DFT results

(001)-oriented rock salt PbTe surface, 9.6 Å thick film by GGA-PBE => ionization energy 4.45 eV; vs measured: PbTe (Fm-3m): ionisation energy 4.9 eV (photoemission threshold)
WMo3Te5Se3 in Pm by rev-vdW-DF2 => formation energy -0.36 eV/atom
Sn3ZnO4 in No. 25 by r2SCAN+D3(BJ) => hole mass (harmonic mean over directions) 0.628 m_e
ordered AlP0.5As0.5 in No. 115, neutral Al_As, 32 atoms per supercell by GGA-PBE => net spin moment of the cell 1.996 μB, largest spin moment on one atom 0.757 μB
(100)-oriented YAlO3 surface in No. 62, 5.3 Å thick film by HSE06@PBE => calculated smallest direct gap 4.854 eV
InAlPAs in R3m, (11-20) surface, 8.2 Å film by GGA-PBEsol (remark: doubtful: it includes the strain energy of another functional's geometry) => surface energy 0.63 J/m2
ordered Mg0.5Zn0.5Br2 in No. 10, freestanding sheet, 1L nanosheet by PBE+D3 (remark: doubtful) => mean electron effective mass 0.51 m_e
(11-20)-oriented TlAlPAs surface in No. 156, 10.3 Å thick film by GGA-PBEsol => mean distance to the nearest neighbour 2.451 Å, distance between the film's outermost nuclei 9.122 Å, shortest distance between two atoms 2.333 Å
In5GaAs6 in No. 6 by GGA-PBEsol => calculated gap between filled and empty levels 0.000 eV
Ge7Si in R3, neutral Ge vacancy (site 2 of 3), 32-atom cell by GGA-PBEsol => mean outward shift of the defect site's first shell of neighbours -0.488 Å, largest shift of a host atom 1.181 Å
cubic InP in No. 216 by GGA-PBE => formation energy -0.23 eV/atom; vs measured: formation enthalpy -88.7 kJ/mol (298 K)
Si4GeC3 in No. 215, neutral Si_i, 32-atom simulation cell, with respect to the elemental phases by PET-OMAD-S (machine-learned potential) => formation energy 2.69 eV